Relaxed structures from a DFT study of an O vacancy near the interface of SiO2 on the polar faces of GaN

They can include metastable forms and reference structures, such as a clean host or a free molecule. Learned potentials proposed many of the starting structures, and made any amorphous part.

A reaction's end (Ga79H8N75O73Si33), relaxed in r2SCAN:
268
Lattice="11.4786 0 0 -0.4415 11.4701 0 0.483 -0.349 25.1699" pbc="T T T"
N 2.289 8.869 0.397
N 8.475 7.251 0.513
N 4.583 11.133 0.617
N 9.406 4.223 0.701
N 3.248 5.813 0.738
N 0.13 6.527 0.735
N 5.416 8.02 0.73
N 1.902 0.51 0.842
N 1.029 3.514 0.841
N 6.268 4.917 0.753
N 10.716 9.616 0.83
N 7.725 10.384 0.832
N 10.323 1.224 0.9
N 7.207 1.951 0.881
N 4.133 2.763 0.974
Ga 4.078 9.358 1.208
Ga 8.034 5.474 1.265
Ga 1.885 7.1 1.282
Ga 10.261 7.783 1.262
Ga 7.192 8.579 1.325
Ga 1.038 10.134 1.317
Ga 6.758 0.14 1.374
Ga 3.73 0.923 1.365
Ga 8.985 2.469 1.428
Ga 2.788 4.054 1.41
Ga 11.141 4.782 1.363
Ga 5.023 6.233 1.424
Ga 0.571 1.747 1.501
Ga 5.902 3.222 1.524
Ga 9.451 10.928 1.49
N 4.09 9.343 3.222
N 6.756 0.147 3.338
N 3.685 0.922 3.337
N 11.156 4.755 3.321
N 8.07 5.526 3.259
N 1.902 7.08 3.264
N 10.256 7.809 3.251
N 7.197 8.567 3.285
N 1.029 10.103 3.276
N 0.589 1.71 3.419
N 8.957 2.467 3.382
N 5.88 3.218 3.439
N 2.774 4.012 3.356
N 4.999 6.277 3.353
N 9.421 10.878 3.414
Ga 0.124 6.554 3.909
Ga 8.511 7.291 3.94
Ga 5.42 8.081 3.928
Ga 2.353 8.847 3.938
Ga 10.746 9.573 3.946
Ga 1.917 0.409 3.966
Ga 10.293 1.2 4.022
Ga 7.198 1.924 4.008
Ga 4.091 2.714 3.997
Ga 1.012 3.507 3.993
Ga 9.384 4.268 3.962
Ga 6.332 5.019 3.994
Ga 3.219 5.798 3.956
Ga 7.64 10.343 3.971
Ga 4.549 11.104 3.957
N 1.899 0.401 5.92
N 7.18 1.932 5.946
N 1.004 3.482 5.928
N 9.377 4.263 5.915
N 6.314 5.019 5.939
N 3.232 5.782 5.903
N 0.13 6.542 5.883
N 8.51 7.296 5.905
N 5.43 8.071 5.902
N 2.353 8.85 5.9
N 10.753 9.579 5.901
N 7.641 10.342 5.928
N 4.551 11.109 5.924
N 10.291 1.183 5.97
N 4.083 2.715 5.951
Ga 8.944 2.47 6.54
Ga 11.154 4.75 6.532
Ga 1.909 7.058 6.509
Ga 10.275 7.811 6.538
Ga 9.419 10.839 6.547
Ga 6.76 0.146 6.569
Ga 3.657 0.912 6.553
Ga 0.599 1.692 6.566
Ga 5.864 3.232 6.558
Ga 2.756 4.013 6.559
Ga 8.062 5.527 6.597
Ga 4.99 6.29 6.572
Ga 7.193 8.566 6.573
Ga 4.117 9.33 6.575
Ga 1.019 10.101 6.578
N 1.931 7.056 8.438
N 6.769 0.146 8.528
N 3.647 0.911 8.508
N 0.611 1.678 8.525
N 8.925 2.462 8.469
N 5.849 3.235 8.507
N 2.723 4.019 8.5
N 11.145 4.725 8.478
N 4.993 6.282 8.538
N 10.267 7.808 8.494
N 7.202 8.566 8.541
N 9.438 10.821 8.498
N 8.039 5.517 8.562
N 4.131 9.324 8.551
N 1.02 10.102 8.557
Ga 10.273 1.182 9.02
Ga 0.162 6.53 9.005
Ga 7.169 1.955 9.135
Ga 4.054 2.737 9.066
Ga 9.378 4.227 9.134
Ga 2.338 8.804 9.146
Ga 4.549 11.14 9.127
Ga 1.912 0.406 9.229
Ga 0.981 3.47 9.187
Ga 6.268 4.992 9.239
Ga 3.218 5.782 9.178
Ga 8.517 7.292 9.201
Ga 5.464 8.035 9.208
Ga 10.75 9.553 9.209
Ga 7.678 10.35 9.172
N 10.237 1.188 10.899
N 0.224 6.526 10.872
N 3.99 2.763 10.951
N 7.128 1.957 11.086
N 9.359 4.206 11.073
N 3.228 5.771 11.102
N 2.376 8.803 11.097
N 7.742 10.37 11.122
N 4.537 11.155 11.109
N 0.904 3.436 11.212
N 8.512 7.271 11.182
N 5.487 8.053 11.233
N 10.792 9.491 11.249
N 1.931 0.41 11.293
N 6.217 4.958 11.254
Ga 4.131 9.345 11.483
Ga 11.107 4.846 11.609
Ga 6.8 0.161 11.708
Ga 3.751 1.05 11.745
Ga 0.439 1.58 11.702
Ga 8.924 2.417 11.673
Ga 5.722 3.12 11.724
Ga 10.351 7.601 11.672
Ga 9.54 10.91 11.685
Ga 2.722 4.005 11.793
Ga 8.018 5.45 11.769
Ga 1.896 7.003 11.789
Ga 7.273 8.619 11.889
Ga 1.095 10.036 11.92
Ga 4.915 6.268 11.958
O 10.632 6.03 13.068
O 10.949 0.314 13.196
O 4.881 2.011 13.202
H 2.738 3.945 13.316
H 1.679 6.926 13.296
O 6.634 -0.18 13.446
O 8.925 1.977 13.435
O 8.175 5.293 13.559
O 7.404 8.924 13.686
O 1.453 9.752 13.668
O 4.791 6.353 13.787
Si 9.596 5.566 14.246
Si 9.81 0.914 14.259
Si 7.065 10.341 14.406
Si 4.95 2.386 14.806
O 8.484 11.109 14.759
O 6.049 3.6 14.866
O 3.15 8.054 14.911
Si 2.37 9.471 14.946
O 10.116 4.236 14.978
O 3.532 10.618 14.969
Si 3.917 6.647 15.114
O 3.491 2.875 15.303
O 2.806 5.457 15.321
O 9.608 6.814 15.28
O 10.563 1.662 15.478
O 0.96 3.483 15.677
O 6.092 10.213 15.712
O 5.411 1.169 15.757
Si 10.872 3.187 15.943
Si 2.479 3.985 15.907
O 7.352 5.814 16.028
Si 4.726 11.045 15.987
Si 6.768 4.282 16.153
O 1.516 9.535 16.305
Si 8.499 6.921 16.438
O 4.768 6.756 16.534
O 7.893 3.266 16.702
O 8.162 8.498 16.66
O 10.476 9.853 16.852
O 5.607 4.404 17.288
O 10.333 3.326 17.485
O 2.635 4.042 17.494
Si 0.469 9.564 17.505
Si 8.998 9.629 17.488
O 4.23 10.737 17.498
O 8.083 10.951 17.684
Si 5.257 5.895 17.837
O 9.093 6.443 17.866
Si 8.798 3.177 18.054
O 0.485 8.133 18.292
O 0.896 10.766 18.528
O 6.576 6.399 18.68
O 8.535 1.794 18.832
Si 2.715 4.803 18.891
O 4.036 5.768 18.9
Si 4.857 -0.242 19.031
Si 7.985 0.286 19.001
O 9.357 9.175 19.008
O 8.329 4.339 19.095
O 1.417 5.735 19.147
Si 8.115 5.95 19.067
O 6.396 0.217 19.17
O 3.971 1.102 19.252
Si 0.968 7.239 19.558
O 2.871 3.604 19.945
O 3.994 9.996 20.036
Si 1.184 -0.199 20.069
O 2.298 7.943 20.158
Si 3.144 2.049 20.285
O 8.131 11.051 20.346
O 1.682 1.317 20.352
Si 9.421 10.085 20.357
O 8.602 6.607 20.451
O 10.671 11.102 20.466
H 4.648 6.586 20.717
O 11.238 7.095 20.65
Si 2.83 9.266 20.927
O 1.608 10.315 21.036
Si 9.772 7.345 21.299
O 5.125 6.378 21.529
O 9.499 8.934 21.472
O 4.05 2.194 21.612
H 4.972 5.434 21.66
O 5.281 0.01 22.407
O 3.135 8.737 22.448
Si 4.872 1.507 22.813
O 9.653 6.757 22.827
O 6.098 2.304 23.515
O 4.895 4.521 23.534
O 2.502 5.671 23.492
O 5.49 8.829 23.492
O 9.839 2.282 23.595
O 8.418 4.447 23.641
O 11.167 4.631 23.579
O 0.86 7.863 23.604
O 1.122 1.243 23.735
O 6.985 6.524 23.704
O 7.717 -0.305 23.772
O 8.257 8.646 23.797
Si 2.181 8.756 23.774
O 1.758 10.317 23.806
Ga 5.546 10.596 23.799
O 9.877 10.686 23.799
Ga 0.767 6.047 23.938
Si 8.517 7.067 23.945
O 3.695 1.2 23.955
Si 9.855 3.816 24.045
Ga 6.627 4.082 23.958
Ga 10.861 0.912 24.099
Si 3.97 5.694 24.118
Si 5.616 7.387 24.115
Si 8.423 10.172 24.227
Si 2.347 0.378 24.259
H 7.643 1.586 25.025
H 1.493 3.087 24.989
H 11.142 9.347 24.979
H 4.682 2.437 25.128

A reaction's end (Ga79H8N75O73Si33), relaxed in r2SCAN:
268
Lattice="11.4786 0 0 -0.4415 11.4701 0 0.483 -0.349 25.1699" pbc="T T T"
N 2.276 8.871 0.377
N 8.444 7.247 0.492
N 4.578 11.139 0.592
N 9.38 4.221 0.693
N 6.243 4.916 0.723
N 3.239 5.798 0.659
N 0.108 6.519 0.706
N 1.883 0.5 0.844
N 1.015 3.513 0.84
N 5.428 8.041 0.848
N 10.703 9.608 0.827
N 7.72 10.389 0.836
N 10.31 1.227 0.908
N 7.191 1.954 0.891
N 4.114 2.755 0.965
Ga 4.119 9.324 1.16
Ga 8.009 5.479 1.259
Ga 1.864 7.11 1.257
Ga 10.233 7.779 1.251
Ga 7.144 8.583 1.336
Ga 1.026 10.125 1.326
Ga 6.749 0.136 1.384
Ga 3.718 0.907 1.36
Ga 8.969 2.468 1.438
Ga 2.774 4.037 1.419
Ga 11.118 4.777 1.359
Ga 5.038 6.3 1.357
Ga 0.558 1.744 1.509
Ga 5.884 3.227 1.522
Ga 9.441 10.926 1.5
N 8.055 5.526 3.248
N 1.897 7.075 3.231
N 10.25 7.803 3.238
N 4.069 9.362 3.227
N 6.747 0.148 3.342
N 3.674 0.924 3.33
N 2.763 4.014 3.347
N 11.143 4.754 3.313
N 4.98 6.259 3.325
N 7.214 8.576 3.312
N 1.016 10.099 3.276
N 0.581 1.71 3.422
N 8.948 2.468 3.387
N 5.87 3.219 3.433
N 9.415 10.881 3.421
Ga 3.22 5.801 3.947
Ga 0.119 6.553 3.898
Ga 8.504 7.292 3.942
Ga 5.408 8.08 3.872
Ga 2.352 8.847 3.929
Ga 10.735 9.569 3.945
Ga 1.911 0.405 3.966
Ga 10.285 1.201 4.028
Ga 7.186 1.924 4.008
Ga 4.083 2.713 3.994
Ga 1 3.508 3.992
Ga 9.369 4.272 3.96
Ga 6.311 5.026 3.984
Ga 7.634 10.343 3.982
Ga 4.536 11.1 3.96
N 1.894 0.4 5.918
N 7.173 1.935 5.946
N 4.075 2.715 5.946
N 0.999 3.483 5.924
N 9.371 4.264 5.912
N 6.307 5.019 5.933
N 3.223 5.782 5.894
N 0.127 6.542 5.872
N 8.508 7.291 5.908
N 5.424 8.069 5.88
N 2.344 8.845 5.894
N 10.745 9.576 5.899
N 7.635 10.348 5.938
N 4.545 11.113 5.928
N 10.286 1.184 5.973
Ga 8.938 2.471 6.539
Ga 11.148 4.752 6.528
Ga 1.905 7.056 6.505
Ga 10.27 7.808 6.537
Ga 9.414 10.838 6.549
Ga 6.754 0.148 6.572
Ga 3.652 0.913 6.553
Ga 0.595 1.692 6.564
Ga 5.857 3.235 6.556
Ga 2.751 4.015 6.556
Ga 8.054 5.526 6.595
Ga 4.985 6.296 6.56
Ga 7.182 8.563 6.56
Ga 4.115 9.325 6.56
Ga 1.014 10.098 6.573
N 1.929 7.054 8.434
N 6.766 0.148 8.53
N 3.644 0.912 8.508
N 0.608 1.679 8.524
N 8.923 2.462 8.468
N 5.846 3.236 8.506
N 2.721 4.02 8.498
N 11.142 4.725 8.474
N 4.99 6.281 8.532
N 10.265 7.807 8.493
N 7.199 8.565 8.535
N 4.129 9.323 8.543
N 9.437 10.82 8.501
N 8.035 5.516 8.562
N 1.018 10.102 8.553
Ga 10.27 1.183 9.018
Ga 0.161 6.53 9.003
Ga 7.166 1.956 9.135
Ga 4.052 2.737 9.066
Ga 9.375 4.228 9.133
Ga 2.338 8.804 9.139
Ga 4.546 11.138 9.123
Ga 1.91 0.405 9.225
Ga 0.979 3.47 9.183
Ga 6.265 4.994 9.238
Ga 3.218 5.783 9.177
Ga 8.513 7.292 9.198
Ga 5.462 8.035 9.202
Ga 10.75 9.552 9.207
Ga 7.675 10.347 9.168
N 10.237 1.188 10.899
N 0.227 6.525 10.87
N 3.991 2.763 10.952
N 7.129 1.957 11.086
N 9.36 4.207 11.073
N 3.231 5.771 11.103
N 2.376 8.802 11.09
N 7.742 10.369 11.12
N 4.537 11.154 11.108
N 0.906 3.436 11.208
N 8.513 7.271 11.181
N 5.487 8.052 11.232
N 10.795 9.49 11.248
N 1.932 0.409 11.29
N 6.219 4.959 11.256
Ga 4.131 9.344 11.478
Ga 11.109 4.845 11.606
Ga 6.8 0.161 11.706
Ga 3.752 1.049 11.74
Ga 0.441 1.58 11.696
Ga 8.925 2.417 11.674
Ga 5.724 3.121 11.724
Ga 10.352 7.601 11.668
Ga 9.54 10.908 11.681
Ga 2.722 4.005 11.792
Ga 8.02 5.45 11.772
Ga 1.898 7.004 11.787
Ga 7.273 8.62 11.888
Ga 1.098 10.034 11.919
Ga 4.918 6.269 11.964
O 10.641 6.029 13.066
O 10.95 0.306 13.193
O 4.892 2.02 13.204
H 2.733 3.939 13.316
H 1.69 6.935 13.296
O 6.639 -0.176 13.447
O 8.934 1.98 13.437
O 8.186 5.293 13.564
O 7.409 8.929 13.685
O 1.48 9.75 13.664
O 4.815 6.356 13.797
Si 9.61 5.563 14.246
Si 9.818 0.912 14.257
Si 7.069 10.345 14.407
Si 4.966 2.392 14.808
O 8.487 11.114 14.766
O 6.068 3.603 14.876
O 3.184 8.062 14.925
Si 2.387 9.471 14.95
O 10.135 4.233 14.977
O 3.535 10.63 14.989
Si 3.939 6.647 15.124
O 3.51 2.885 15.309
O 2.815 5.466 15.307
O 9.625 6.808 15.284
O 10.583 1.66 15.471
O 0.982 3.484 15.683
O 6.098 10.216 15.715
O 5.426 1.175 15.761
Si 10.894 3.184 15.938
Si 2.499 3.998 15.906
O 7.37 5.808 16.046
Si 4.736 11.054 15.997
Si 6.789 4.275 16.166
O 1.519 9.52 16.301
Si 8.518 6.917 16.442
O 4.775 6.734 16.56
O 7.918 3.259 16.708
O 8.172 8.492 16.658
O 10.485 9.85 16.865
O 5.637 4.392 17.309
O 10.361 3.318 17.483
O 2.667 4.078 17.49
Si 0.482 9.563 17.509
Si 9.003 9.622 17.489
O 4.246 10.756 17.513
O 8.088 10.944 17.689
Si 5.277 5.879 17.866
O 9.118 6.449 17.873
Si 8.83 3.166 18.054
O 0.505 8.146 18.317
O 0.918 10.768 18.523
O 6.604 6.372 18.715
O 8.57 1.786 18.837
Si 2.74 4.816 18.9
Si 4.875 -0.23 19.047
Si 8.001 0.284 19.007
O 4.086 5.739 18.956
O 9.35 9.156 19.009
O 8.374 4.329 19.099
O 1.45 5.759 19.147
Si 8.153 5.938 19.072
O 6.412 0.243 19.181
O 3.977 1.104 19.287
Si 0.992 7.25 19.579
O 2.841 3.601 19.938
O 4.028 10.001 20.048
Si 1.196 -0.205 20.064
O 2.3 7.955 20.216
O 1.653 1.324 20.333
Si 3.112 2.054 20.285
O 8.144 11.042 20.349
Si 9.427 10.067 20.355
O 8.619 6.582 20.473
O 10.688 11.066 20.463
O 11.253 7.078 20.66
Si 2.866 9.282 20.944
O 1.653 10.347 21.04
H 5.277 6.263 21.124
Si 9.794 7.331 21.311
O 5.275 7.137 21.522
O 9.506 8.917 21.469
O 3.972 2.216 21.642
O 5.326 0.063 22.379
O 3.17 8.81 22.497
Si 4.816 1.515 22.809
O 9.683 6.767 22.852
Si 5.692 7.426 23.042
O 5.01 4.766 23.367
O 2.388 5.404 23.427
O 5.638 8.929 23.404
O 11.121 4.586 23.547
O 7.005 6.571 23.507
O 0.925 7.786 23.543
O 9.778 2.258 23.605
O 5.973 2.371 23.558
O 8.39 4.443 23.614
O 1.102 1.266 23.746
O 7.747 -0.251 23.786
O 8.287 8.677 23.778
Si 2.163 8.768 23.79
O 1.638 10.299 23.814
Ga 5.569 10.675 23.806
O 9.889 10.689 23.807
O 3.67 1.13 23.949
Ga 0.702 6.002 23.915
H 4.375 6.99 23.901
Si 8.515 7.104 23.939
Si 9.812 3.796 24.041
Ga 6.623 4.088 23.965
Ga 10.842 0.92 24.109
Si 3.81 5.491 24.085
Si 8.428 10.194 24.242
Si 2.298 0.356 24.265
H 7.652 1.576 25.035
H 1.473 3.076 24.989
H 11.12 9.37 24.98
H 4.692 2.411 25.121

A reaction's end (Ga79H8N75O73Si33), relaxed in r2SCAN:
268
Lattice="11.4786 0 0 -0.4415 11.4701 0 0.483 -0.349 25.1699" pbc="T T T"
N 2.309 8.823 0.393
N 8.491 7.222 0.527
N 3.218 5.786 0.566
N 4.589 11.117 0.595
N 9.357 4.18 0.685
N 6.229 4.894 0.724
N 0.106 6.45 0.728
N 1.876 0.438 0.843
N 5.489 8.063 0.754
N 10.708 9.558 0.845
N 10.311 1.191 0.914
N 7.181 1.933 0.895
N 4.086 2.736 0.938
N 0.986 3.446 0.89
N 7.733 10.378 0.861
Ga 1.875 7.042 1.228
Ga 4.075 9.355 1.211
Ga 3.704 0.892 1.331
Ga 8.001 5.439 1.257
Ga 4.968 6.22 1.313
Ga 10.276 7.725 1.27
Ga 1.033 10.07 1.318
Ga 6.749 0.121 1.389
Ga 8.965 2.433 1.435
Ga 2.745 4.042 1.374
Ga 11.101 4.719 1.379
Ga 7.254 8.574 1.38
Ga 0.564 1.69 1.513
Ga 5.859 3.198 1.511
Ga 9.465 10.897 1.512
N 8.051 5.501 3.248
N 1.897 7.044 3.224
N 4.086 9.322 3.211
N 6.747 0.123 3.347
N 3.673 0.896 3.316
N 2.764 3.995 3.329
N 11.132 4.72 3.332
N 4.974 6.263 3.274
N 10.255 7.775 3.256
N 7.206 8.546 3.314
N 1.024 10.064 3.279
N 0.582 1.672 3.431
N 8.945 2.438 3.389
N 5.86 3.197 3.424
N 9.42 10.849 3.432
Ga 3.214 5.775 3.933
Ga 0.123 6.519 3.9
Ga 8.513 7.257 3.95
Ga 5.411 8.05 3.907
Ga 2.348 8.807 3.923
Ga 1.913 0.373 3.964
Ga 10.286 1.176 4.032
Ga 7.181 1.907 4.006
Ga 4.071 2.69 3.979
Ga 1.003 3.478 3.981
Ga 9.361 4.241 3.967
Ga 6.301 5.007 3.961
Ga 10.744 9.539 3.954
Ga 7.637 10.328 3.989
Ga 4.536 11.085 3.954
N 1.894 0.377 5.918
N 7.168 1.917 5.943
N 4.071 2.694 5.937
N 0.998 3.462 5.919
N 9.364 4.244 5.917
N 6.299 5.005 5.915
N 3.228 5.762 5.883
N 0.128 6.52 5.876
N 8.506 7.273 5.909
N 5.424 8.049 5.885
N 2.349 8.823 5.887
N 10.747 9.555 5.907
N 7.634 10.327 5.939
N 4.542 11.089 5.92
N 10.283 1.164 5.978
Ga 8.933 2.451 6.541
Ga 5.851 3.219 6.547
Ga 2.749 3.995 6.549
Ga 11.146 4.728 6.525
Ga 1.906 7.034 6.502
Ga 10.272 7.787 6.54
Ga 6.75 0.131 6.571
Ga 3.65 0.895 6.551
Ga 0.595 1.673 6.561
Ga 8.046 5.506 6.593
Ga 4.981 6.272 6.565
Ga 7.185 8.545 6.568
Ga 4.111 9.309 6.566
Ga 1.017 10.077 6.574
Ga 9.415 10.819 6.552
N 1.929 7.04 8.431
N 6.761 0.135 8.528
N 3.643 0.899 8.505
N 0.606 1.665 8.521
N 8.918 2.449 8.469
N 5.841 3.226 8.498
N 2.718 4.007 8.493
N 11.139 4.71 8.472
N 4.987 6.269 8.532
N 10.262 7.792 8.494
N 7.195 8.552 8.537
N 4.127 9.311 8.544
N 9.434 10.806 8.502
N 8.029 5.504 8.558
N 1.016 10.086 8.553
Ga 10.267 1.17 9.018
Ga 0.16 6.515 9
Ga 7.16 1.946 9.133
Ga 4.048 2.725 9.063
Ga 9.371 4.216 9.13
Ga 2.335 8.789 9.141
Ga 4.543 11.127 9.126
Ga 1.907 0.393 9.225
Ga 0.976 3.456 9.183
Ga 6.261 4.98 9.24
Ga 3.214 5.768 9.177
Ga 8.51 7.279 9.2
Ga 5.459 8.023 9.206
Ga 10.747 9.538 9.209
Ga 7.672 10.337 9.17
N 10.231 1.181 10.896
N 3.985 2.756 10.949
N 0.225 6.518 10.866
N 7.122 1.954 11.083
N 9.355 4.203 11.071
N 3.226 5.762 11.102
N 2.373 8.794 11.091
N 7.738 10.364 11.12
N 4.533 11.148 11.112
N 0.9 3.428 11.21
N 8.508 7.267 11.181
N 5.484 8.048 11.231
N 1.927 0.403 11.285
N 6.214 4.953 11.256
N 10.79 9.483 11.251
Ga 4.126 9.337 11.484
Ga 11.105 4.839 11.605
Ga 6.798 0.157 11.704
Ga 3.745 1.045 11.74
Ga 0.433 1.572 11.704
Ga 8.92 2.413 11.669
Ga 5.717 3.117 11.73
Ga 10.349 7.592 11.67
Ga 9.537 10.904 11.683
Ga 2.717 3.997 11.796
Ga 8.016 5.446 11.772
Ga 1.893 6.996 11.787
Ga 7.27 8.616 11.893
Ga 1.095 10.031 11.916
Ga 4.912 6.265 11.963
O 10.633 6.039 13.058
O 10.957 0.322 13.191
O 4.88 2.049 13.213
H 2.729 3.94 13.321
H 1.683 6.933 13.297
O 6.645 -0.155 13.448
O 8.939 1.994 13.435
O 8.182 5.306 13.564
O 7.401 8.942 13.688
O 1.475 9.772 13.661
O 4.798 6.377 13.79
Si 9.605 5.581 14.245
Si 9.823 0.93 14.258
Si 7.071 10.362 14.409
Si 4.96 2.43 14.816
O 8.495 11.126 14.759
O 6.059 3.644 14.877
O 3.169 8.087 14.918
Si 2.389 9.504 14.946
O 10.14 4.252 14.971
O 3.546 10.655 14.965
Si 3.936 6.678 15.125
O 3.513 2.92 15.345
O 2.821 5.494 15.335
O 9.627 6.834 15.273
O 10.586 1.683 15.47
O 0.984 3.51 15.697
O 6.099 10.244 15.717
O 5.435 1.207 15.751
Si 10.895 3.208 15.941
Si 2.496 4.03 15.945
O 7.376 5.846 16.037
Si 4.737 11.088 15.984
Si 6.781 4.319 16.166
O 1.529 9.582 16.301
Si 8.525 6.952 16.438
O 4.795 6.792 16.539
O 7.907 3.297 16.706
O 8.185 8.529 16.653
O 10.491 9.889 16.857
O 5.629 4.449 17.307
O 10.353 3.353 17.479
O 2.632 4.118 17.532
Si 0.486 9.6 17.505
Si 9.011 9.661 17.487
O 4.225 10.812 17.496
O 8.094 10.982 17.681
Si 5.28 5.943 17.857
O 9.125 6.483 17.867
Si 8.821 3.209 18.051
O 0.516 8.169 18.287
O 0.906 10.794 18.538
O 6.611 6.442 18.69
O 8.57 1.826 18.832
Si 2.757 4.881 18.932
O 4.075 5.834 18.926
Si 4.862 -0.157 19.024
Si 7.995 0.327 18.992
O 9.362 9.204 19.009
O 6.404 0.298 19.145
O 8.361 4.373 19.091
Si 8.146 5.982 19.064
O 1.472 5.823 19.21
O 3.972 1.178 19.276
Si 0.99 7.32 19.587
O 2.917 3.679 19.984
O 4.007 10.079 20.024
Si 1.168 -0.112 20.054
O 1.609 1.434 20.246
O 2.255 8.094 20.232
Si 3.098 2.109 20.287
O 8.123 11.082 20.338
Si 9.412 10.115 20.358
O 8.609 6.631 20.461
O 10.67 11.121 20.472
O 11.235 7.163 20.642
Si 2.837 9.422 20.949
O 1.66 10.519 21.074
Si 9.777 7.383 21.298
O 9.47 8.967 21.479
O 3.897 2.151 21.688
O 5.385 0.025 22.305
H 3.878 6.869 22.287
O 3.182 8.95 22.486
O 3.19 6.362 22.722
Si 4.799 1.429 22.798
O 9.693 6.789 22.825
O 4.944 4.581 23.386
O 5.664 8.91 23.394
O 10.955 4.604 23.479
O 5.949 2.247 23.597
O 9.762 2.187 23.618
O 8.309 4.329 23.586
O 1.008 7.592 23.579
O 1.122 1.175 23.717
O 7.069 6.553 23.687
O 7.77 -0.261 23.812
Si 2.187 8.66 23.771
O 8.292 8.655 23.845
O 9.913 10.648 23.828
Ga 5.588 10.669 23.77
O 3.695 0.91 23.934
O 2.133 4.535 23.853
Si 3.583 5.227 23.857
Ga 0.751 5.785 23.937
O 1.526 10.152 23.882
Si 9.743 3.733 24.023
Ga 6.558 4.007 23.952
Si 8.599 7.085 23.965
Ga 10.866 0.886 24.113
H 4.658 6.849 24.088
Si 5.886 7.574 24.178
Si 2.276 0.227 24.253
Si 8.45 10.187 24.264
H 7.643 1.549 25.039
H 1.494 3.106 25.032
H 11.134 9.325 24.998
H 4.688 2.391 25.094
